First-principles data

compound & symmetry & system & observed & method & remark & result \\
\hline
Bi4TeS5 & P-3m1 & - & - & r2SCAN+rVV10 & - & net spin moment 0.00 Bohr magnetons per atom \\
ZnSi2O5 & P2_1, #4 & - & - & DFT (r2SCAN) & - & E_f -2.67 eV atom⁻¹ \\
CuZrSbO5 & Cc, #9 & - & - & r2SCAN+rVV10 & - & D_calc 6.43 g/cc; decomposition energy ΔEd (compound minus competing phases) 70 meV per atom; cohesive energy 5.55 eV atom⁻¹ \\
BaSrAu2As2 & Pmma, #51 & - & - & r2SCAN+rVV10 & - & D_calc 8.27 g/cc; decomposition energy ΔEd (compound minus competing phases) 9 meV per atom; cohesive energy 4.04 eV atom⁻¹; N(EF) 0.03 per eV per atom \\
InSbTe & R-3m, #166 & - & - & r2SCAN+rVV10 & - & bulk modulus B0 24 GPa \\
CaLa2Te4 & I-42d, #122 & start: r²SCAN & - & G0W0@r2SCAN & - & smallest vertical quasi-particle gap at the G₀W₀ level with an r²SCAN reference 2.29 eV; G₀W₀/r²SCAN gap difference Eg(direct) − Eg(fundamental) 0.00 eV \\
TcOsSb4 & P2/m, #10 & - & - & DFT (r2SCAN) & - & maximum on-site magnetic moment 0.77 μ_B; Js 0.09 T; magnitude of the spin polarisation P at the Fermi energy 96 %; energy gain of the FM state over the most stable alternative spin configuration 17 meV per magnetic atom \\
BaPd3Si5 & Cm, #8 & - & - & DFT (r2SCAN) & - & E_f -0.38 eV atom⁻¹ \\
DyNiPtO4 & C2/c & - & - & r2SCAN+U & - & E_f -1.99 eV atom⁻¹ \\
BaCr2Te4 & Pmmn, #59 & - & - & DFT (r2SCAN) & the magnetic order is undecided & maximum on-site magnetic moment 3.20 μ_B; Js 0.00 T; energy gain of the FM state over the most stable alternative spin configuration -1 meV per magnetic atom \\
TiMnRu2Si2 & P-3m1, #164 & - & - & DFT (PBEsol) & - & mean atomic volume 12.3 Å³/atom \\
Fe3MoO6 & P-1, #2 & - & - & r2SCAN+U & - & mean atomic volume 10.6 Å³/atom \\
Nd2Fe3CoSi4 & P4/nmm, #129 & - & - & DFT (r2SCAN) & - & mean atomic volume 16.2 Å³/atom \\
chalcopyrite silver indium disulfide & - & - & density = 4.92 g/cm³ (laforetite, given as specific gravity) & r2SCAN+rVV10 & - & D_calc 4.91 g/cc; decomposition energy ΔEd (compound minus competing phases) -10 meV per atom; cohesive energy 3.55 eV atom⁻¹ \\
beta-Ge3N4 & P63/m & - & Ge3N4 (hexagonal): density = 5.25 g/cm³ (powder, 298 K) & DFT (r2SCAN) & - & D_calc 5.27 g/cc; decomposition energy ΔEd (compound minus competing phases) -155 meV per atom; cohesive energy 4.56 eV atom⁻¹ \\
Rh2ZrS5 & C2/m & - & - & r2SCAN+rVV10 & - & D_calc 5.44 g/cc; decomposition energy ΔEd (compound minus competing phases) 87 meV per atom; cohesive energy 5.12 eV atom⁻¹ \\
C14 Laves phase NbFe2 & - & double counting: fixed, bands: r2scan, kelvin: 600 & - & r2SCAN+DMFT at 600 K with a fixed double counting, paramagnetic & - & DMFT spectral gap in the paramagnetic state 0.0 eV \\
Ta2MnCo3 & P6_3/mmc, #194 & (0001) slab & - & r2SCAN+rVV10 & - & γ_surf 3.01 J/m^2 \\
RuSi2O6 & C2, #5 & - & - & DFT (r2SCAN) & - & E_f -2.09 eV atom⁻¹ \\
FeNi3Al4 & Im-3m, #229 & double counting: fixed, kelvin: 600 & - & PBEsol+DMFT at 600 K with a fixed double counting & - & magnetic-ion share of the DMFT DOS at the gap edge where that share is smaller (0 if gapless or if a wide band sets the gap) 0.00 % \\
PdTiF6 & Fm-3m, #225 & (100) slab & - & DFT (r2SCAN) & - & E_vac − E_VBM 8.28 eV \\
NaCr3O8 & C2/m, #12 & - & - & r2SCAN+U & - & shear modulus G 31 GPa; elastic modulus (E) 75 GPa \\
NbMn4Al8 & I4/mmm, #139 & - & - & DFT (PBEsol) & - & mean atomic volume 13.6 Å³/atom \\
barium dichloride & P6_3/mmc, #194 & - & - & a fit to the RPA's screening (on r2SCAN's bands) & - & inverse range of the dielectric screening 1.32 Å⁻¹ \\
Sr2AlRuO6 & Fm-3m, #225 & (210) slab & - & DFT (r2SCAN) & - & E_vac − E_VBM 4.51 eV \\
Ti4Si & C2/m, #12 & - & - & DFT (r2SCAN) & the magnetic order is undecided & maximum on-site magnetic moment 0.71 μ_B; Js 0.02 T; magnitude of the spin polarisation P at the Fermi energy 6 %; energy gain of the FM state over the most stable alternative spin configuration 0.0 meV per magnetic atom \\
ordered Cs0.25Na1.75S5 & C2/c, #15 & - & - & hybrid DFT (HSE06) & - & calculated electronic band gap 2.78 eV \\
Nb8Fe15Ru & R-3m, #166 & double counting: fixed, bands: pbesol, kelvin: 600 & - & PBEsol+DMFT at 600 K with a fixed double counting, paramagnetic & - & DMFT spectral gap in the paramagnetic state 0.0 eV; DFT+DMFT mass enhancement factor 2.05; electronic specific heat coefficient γ per formula unit from dynamical mean-field theory 219.1 mJ/(mol K²); max. long-lived local moment mz (DMFT, PM phase) 0.86 μ_B; highest DMFT-calculated instantaneous local moment along the quantization axis 2.03 μ_B \\
ScAl4Bi4 & Pm, #6 & - & - & r2SCAN+rVV10 & - & mean atomic volume 25.5 Å³/atom \\
TcPd5 & C2/m, #12 & double counting: fixed, bands: pbesol, kelvin: 600 & - & PBEsol+DMFT at 600 K with a fixed double counting & - & magnetic-ion share of the DMFT DOS at the gap edge where that share is smaller (0 if gapless or if a wide band sets the gap) 0.00 % \\
NiInGe & F-43m, #216 & - & - & DFT (r2SCAN) & - & E_f -0.13 eV atom⁻¹ \\
La5Cr5O14 & C2, #5 & - & - & r2SCAN+U & - & maximum on-site magnetic moment 2.63 μ_B; Js 0.00 T; energy gain of the FM state over the most stable alternative spin configuration -133 meV per magnetic atom \\